formula & symmetry & method & remark & result \\
\hline
Cl$_2$Mn & P$\bar{3}$m1 & r2SCAN+U & the magnetic order is undecided & site magnetic moment (max.) 4.52 μ_B; volume magnetization μ$_{0M}$ 0.80 T; lowest energy among non-FM spin configurations, referenced to FM 0.0 meV per magnetic atom \\
CoO$_2$Rb & I$\bar{4}$2d & r2SCAN meta-GGA & - & site magnetic moment (max.) 2.54 μ_B; volume magnetization μ$_{0M}$ 0.00 T; lowest energy among non-FM spin configurations, referenced to FM -287 meV per magnetic atom \\
CsCl-type CdLa & Pm$\bar{3}$m & GGA-PBE & - & site magnetic moment (max.) 0.10 μ_B; volume magnetization μ$_{0M}$ 0.04 T; magnitude of the spin polarisation P at the Fermi energy 10 %; lowest energy among non-FM spin configurations, referenced to FM 0.2 meV per magnetic atom \\
Co$_5$Ni$_{26}$Si$_{12}$ & P321 & r2SCAN meta-GGA & the magnetic order is undecided & site magnetic moment (max.) 1.49 μ_B; volume magnetization μ$_{0M}$ 0.20 T; magnitude of the spin polarisation P at the Fermi energy 8 % \\